Computed values

perovskite BaTiO3 with 4 Sn for Ti in 8 formula units, one quasi-random cell, stress-free, space group Cc, pseudocubic axes a ≤ b ≤ c, single domain at 0 K and fixed strain / DFT-LDA (remark: the same calculation in r2SCAN+rVV10 missed its lab check; the cell is polar, so this may be a frozen ferroelectric's response) / directionally averaged static relative permittivity ε_r: 31.0 / static κ along the a axis: 33.2 / static permittivity ε_b: 29.8 / ε_c(0): 29.8
the reaction Si(CH3)2(N(C(CH3)(NCH3))(CH3))* → Me-amd* + Si(CH3)2* on Ni(111), Me-amd: N,N'-dimethylacetamidinate / optB88-vdW//rev-vdW-DF2 (remark: the same calculation in rev-vdW-DF2 missed its lab check) / activation energy from the adsorbed reactant: 0.29 eV
gas-phase reaction PdCp(allyl) → Pd(allyl) + Cp / r2SCAN-D4//PBE0-D3(BJ) (remark: not checked against measurements) / bond dissociation enthalpy at 298 K: 320.0 kJ/mol
alpha-quartz silica (space group P3_221), arsenic–carbon defect pair (AsSi–CO), charge 0, spin 1/2, about C1 symmetry, nucleus: Si with 4 O at 1.60 to 1.64 Å, 2.81 Å from the atom with the most spin / PBEsol on HSE06 geometries / atomic spin population (Voronoi partitioning): 0.016 electrons
molecular O2 at an interstitial site in a-In-Zn-O (In:Zn atomic ratio 2:1), q = 0, O2 (triplet), no M–O bonds (M = metal) / r²SCAN (remark: a learned potential made the glass) / oxygen–oxygen bond length: 1.214 Å / wavenumber of the highest harmonic normal mode of the defect in a frozen host: 1493 cm^-1 / ⟨q_Bader⟩ of those O atoms: -0.07 e
rutile TiO2, stress-free, space group P42/mnm, the ideal rutile cell's axes a ≤ b / DFT-LDA (remark: this method missed its lab check) / length of lattice vector a: 4.552 Å / unit-cell dimension b: 4.552 Å / lattice constant c: 2.919 Å / volume per f.u.: 30.24 Å3
InGaZnO4 (amorphous), Ga atom (bonded to 4 O; 2.04 Å from the defect) at an O vacancy (charge 0; the missing O was bonded to 2 In, 1 Ga and 1 Zn; nearest metals In at 1.9 Å, Zn at 2.0 Å, Ga at 2.0 Å, In at 2.1 Å and Zn at 3.3 Å) / r²SCAN (remark: not checked against measurements; a learned potential made the glass; with the core hole its sign may differ) / initial-state Ga 1s core-level binding energy shift relative to the Ga average in the defect-free film: -0.15 eV / ΔE_B(Ga 1s, initial state) with respect to the same site in the defect-free cell: -0.32 eV
C (space group Fd-3m), As on C's site next to N on C's site, charge 0, atom: N with 2 C at 1.38 Å and 1 As at 1.70 Å, part of the defect / HSE06 ΔSCF on r2SCAN geometries (remark: such values missed their lab check) / ΔE_B(N 1s) relative to N_C (q = +1): -5.54 eV
gas-phase reaction Zr(OMe)4 → ZrH(OMe)3 + HCHO / transition-state theory on CCSD(T)//PBE0-D3(BJ) (remark: not checked against measurements; the saddle lies below the separated products) / log10[k∞(200 °C)/s⁻¹]: -11.5 / log10[k∞(300 °C)/s⁻¹]: -6.9 / log10[k∞(400 °C)/s⁻¹]: -3.7
gas-phase addition reaction of MoO2I2 with HCHO giving Mo(HCOO)(OH)I2 / PBE0-D3(BJ)//ωB97X-D3(BJ) (remark: not checked against measurements) / ΔH_TS (298 K, singlet, step 1 of 2, vs. separated reactants): 67.8 kJ/mol
a-Si3N4 with 4.3 NH2/nm² and 4.3 NH/nm², reaction [C4H7O2]* + Mo(CO)6 → [C4H7O2]Mo(CO)5* + CO at a full inhibitor layer of butanoic acid (bound by nPrCOOH + NH2* → C4H7O2* + NH3; 4.3 per nm²), 1.16 nm² supercell / r2SCAN+rVV10 (remark: one patch of a glass that a learned potential made; the slab has a lower form) / Bader charge on the reacting O atom in the transition state: -1.25 e / Bader charge on the reacting Mo atom in the transition state: 1.46 e / Bader charge on the reacting C atom in the transition state: 1.15 e
reaction of adsorbed cyclo[C(C)CHCHCHCH] with adsorbed O to adsorbed cyclo[C(C)CCHCHCH] and OH on Ru(0001) / harmonic transition-state theory on rev-vdW-DF2 (remark: this method missed its lab check on barriers) / base-10 logarithm of the per-site forward rate constant in s⁻¹ at 200 °C and unit coverages: -4.7 / base-10 logarithm of the per-site forward rate constant in s⁻¹ at 300 °C and unit coverages: -1.5 / base-10 logarithm of the per-site forward rate constant in s⁻¹ at 400 °C and unit coverages: 0.7 / common logarithm of the rate constant of the back reaction in s⁻¹ per site, at 300 °C and unit coverages: 6.4
Si (space group Fd-3m), interstitial O at the perfect 60° dislocation, Burgers vector 1/2⟨110⟩, line along ⟨110⟩, glide plane (111), core structure: glide set, with a 5/7 ring and its core atoms paired along the line, one defect per 15.4 Å of line / r²SCAN / nearest-neighbour distance of O in the bulk, charge state 0: 1.61 Å / Löwdin charge of O in the bulk, charge state 0: -0.81 e / relaxation volume Ω_rel in the bulk for charge state 0: 12.3 Å3
bare (110) face of RuAl, Si atom (bonded to H and 3 N) of intact adsorbed SiH(NMe2)3, coverage 1.00 × 10¹⁴ cm⁻² / RPBE ΔSCF on r2SCAN+rVV10 geometries (remark: its lab check passed, but had no case like this; at best metastable, as a reacted form is lower; the hole is probably overscreened in this small cell) / BE(Si 2p3/2) relative to the Fermi edge with single-line experimental calibration: 101.89 eV
[TaOF3(OH)2]2- in aqueous media, geometry: octahedral, multiplicity: 1 / ωB97M-V/SMD//B3LYP-D4 with no outer waters / highest occupied MO energy: -10.294 eV / lowest unoccupied molecular orbital (LUMO) energy (state may be diffuse): 1.017 eV / gas-to-solution transfer energy (continuum solvent model): -883.7 kJ/mol / total dipole moment (COM origin): 4.60 D
[Cu(H2O)6]²⁺ + C2H2O2S²⁻ = [Cu(C2H2O2S)(H2O)3] + 3 H2O (aqueous), ligand, in any protonation state: thioglycolate / LC-ωPBE-D3(BJ)/SMD//B3LYP-D4 with no outer waters (remark: the same calculation in ωB97M-V/SMD missed its lab check; the method's mean absolute error on like measurements is 8.8 log units) / log10 of the association constant at 25 °C: 36.8
gaseous Zr(OiPr)2, name: diisopropoxozirconium / PBE0-D3(BJ)//ωB97X-D3(BJ) (remark: not checked against measurements; a ground state's spin is unsure) / vertical ionization energy: 5.67 eV / IP_ad: 5.46 eV / EA (vertical): 0.25 eV / adiabatic electron affinity EA_ad: 0.56 eV
bare NiSi(010), in the setting Pnma, whose b is the shortest axis, surface Si atom (bonded to 2 Ni, and to O and N of the adsorbate; 0.3 Å above the adsorbate-free surface's top heavy atom) beside reacted NO (split into N (on Ni and Si) and O (on Si)), coverage 0.89 per nm² / r2SCAN+rVV10 (remark: the thin slab distorts; the surface is metastable, as it has a lower form; other products may be lower) / length of the shortest silicon–nickel bond: 2.30 Å / longest Si–Ni bond length: 2.43 Å / bond length between surface Si and adsorbate O: 1.69 Å / bond length between surface Si and adsorbate N: 1.73 Å
bare (100) face of TiN, inhibitor layer of methoxytrimethylsilane (bound by SiMe3(OMe) → SiC4H11O* + ½ H2), surface cell area 1.78 nm², 0.6 molecules nm⁻² / r2SCAN+rVV10 (remark: its electronic state is in doubt; this layer may not form) / mean C-Ti bond length to the surface: 2.20 Å / mean O-Ti bond length to the surface: 2.23 Å / mean net Bader charge of the largest adsorbed fragment per molecule: -0.62 e / Δμ_z of the cell relative to the uninhibited surface, with z along the outward normal and positive meaning positive end outward: 0.00 e Å
water-induced rupture of the Ge–Ge bond in the model germanium cluster Ge(GeH3)(OH)2-GeH3 with the aid of HF in aqueous medium, extra explicit H2O: 3, etchant: 1 mol/L, pathway: direct, no adduct / B3LYP-D4/C-PCM (remark: this method missed its lab check; ωB97M-V's barriers for Ge and SiGe are far above those from measured etch rates) / Gibbs energy change at 25 °C on going from the structure at the foot of the ωB97M-V barrier to the one at its top: 144.2 kJ/mol
gas-phase dissociative ionization e⁻ + Hf(OEt)4 → Hf(OEt)3⁺ + OEt + 2 e⁻ / B2GP-PLYP-D3(BJ)//ωB97X-D3(BJ) (remark: not checked against measurements; a structure keeps a stray imaginary mode) / 0 K thermochemical threshold energy: 10.91 eV
amorphous phase of ZrO2, reaction Zr-O + NH3 → Zr-NH2 + H-O of one molecule with one Zr-O bond, at one 2.18 Å bond picked for a low product, with the attacked Zr bonded to 6 O, and the leaving O to 4 Zr at angles of 100°, 103° and 106° to the bond / r2SCAN+rVV10 (remark: a learned potential made the glass; other bonds change too; the attacked bond doesn't fully break) / transition-state ΔZPE with respect to the free molecule and the bare glass: -0.01 eV / change in zero-point energy on reaction (from the free molecule and the empty glass): 0.10 eV
the gas-phase ion-pair formation e⁻ + AlCl(NiPr2) → Al(NiPr2)⁺ + Cl⁻ + e⁻ / r2SCAN-D4//ωB97X-D3(BJ) (remark: not checked against measurements) / 0 K thermochemical threshold energy: 7.17 eV
amorphous In-Zn-O with In:Zn = 1:5, Zn atom (with a share of the trapped electrons; neighbours O at 1.95, 1.99 and 2.02 Å; nearest metal Zn at 2.44 Å; 3.89 Å from the defect) at an O vacancy holding one H (charge -1; as H on metal; the missing O was bonded to 4 Zn; nearest metals Zn at 1.8 Å, Zn at 1.9 Å, Zn at 2.1 Å, Zn at 2.7 Å and Zn at 3.1 Å) / r²SCAN (remark: a learned potential made the glass; it may ionize in a larger cell; metals trap two of the electrons, and in HSE06 such forms are almost never as stable as charge +1) / change in s-orbital occupation in the atomic sphere relative to the same atom in the defect-free structure: 0.05
tetragonal rutile tin dioxide, gallium atom occupying a tin lattice site (GaSn), charge +1, spin 1, about C2v symmetry, nucleus: Sn with 6 O at 2.06 to 2.07 Å, 4.68 Å from the atom with the most spin, mean of 2 alike / DD-PBE0 on HSE06 geometries / atomic spin population (Voronoi partitioning): 0.000 electrons
isolated slab with 8 metal-atom layers built from bulk ferroelectric Pca21 HfO2 in the (101) orientation, polar along c, peroxide formed by adding 1 O to each face of the 36 Å² cell / one-shot HSE06 on r2SCAN+rVV10 orbitals and geometries (remark: not checked against measurements; includes the effect of the field from its faces' net charge; it may have no barrier to the lower form; only metastable) / surface excess energy per unit area relative to the parent crystal and gaseous O2 at 0 K, averaged over both sides: 1.968 J/m^2 / E_rel w.r.t. monoclinic P21/c bulk and O2(g) at 0 K: 630.7 meV per cation / surface peroxide formation energy E_f per extra O atom (bare slab reference, O2 reservoir, negative if favorable): 0.084 eV
wurtzite Al0.75Sc0.25N with Ti on 8.33% of the cation sites and C on 8.33% of the anion sites, stress-free, one quasi-random Al32Sc12Ti4C4N44 cell, single domain / r²SCAN (remark: not checked against measurements) / elastic modulus C11: 317 GPa / elastic modulus C12: 151 GPa / elastic modulus C13: 129 GPa / elastic modulus C33: 222 GPa / elastic modulus C44: 107 GPa
the aqueous conversion of [Cu(CH3O3S)(H2O)5]⁺ (octahedral, doublet, ligand bound by 1 sulfuryl O) to [Cu(CH3O3S)(H2O)3]⁺ (square planar, doublet, ligand bound by 1 sulfuryl O), balanced by liquid water; ligand, in any protonation state: methanesulfonate / r2SCAN-D4/SMD//B3LYP-D4 with no outer waters (remark: not checked against measurements) / ΔG° at 25 °C: 20.0 kJ/mol
hydroxyl-terminated β-Ga2O3(010), 5.8 terminal OH and 5.8 bridging OH per nm², reaction O-H* + TiCl4 → O-TiCl3* + HCl (first ligand exchange), 1.37 nm² surface cell / rev-vdW-DF2//r2SCAN+rVV10 (remark: r2SCAN+rVV10 missed its lab check on barriers; other bonds change too) / activation barrier relative to an intermediate: 0.54 eV / apparent barrier referenced to separated reactants: -1.02 eV / reverse activation barrier with an intermediate as starting state: 0.67 eV / energetic span of the reaction path, desorption included (largest rise from any state to a later one): 0.96 eV
2H-molybdenum diselenide (space group P6_3/mmc), niobium atom occupying a molybdenum lattice site (NbMo) / HSE (remark: may be too deep; less sure for a partly filled d or f shell; this method missed its lab check) / (-/0) CTL above the VBM: 0.17 eV / (-/0) CTL below the CBM: 1.24 eV
isolated system of one neutral krypton atom and one neutral osmium atom, lowest potential curve found, separated-atom asymptote set to zero / scalar-relativistic ωB97M-V (remark: not checked against measurements) / interaction potential at an internuclear distance of 0.35 Å: 9311.2 eV / interaction potential at an internuclear distance of 0.4 Å: 6394.8 eV / interaction potential at an internuclear distance of 0.45 Å: 4512.2 eV / interaction potential at an internuclear distance of 0.5 Å: 3215.4 eV / interaction potential at an internuclear distance of 0.6 Å: 1687.8 eV / interaction potential at an internuclear distance of 0.7 Å: 958.3 eV
electron-impact fragmentation of CH2I gas into the cation CHI⁺ and the atomic anion H⁻ / r2SCAN-D4//ωB97X-D3(BJ) (remark: not checked against measurements) / 0 K thermochemical threshold energy: 12.34 eV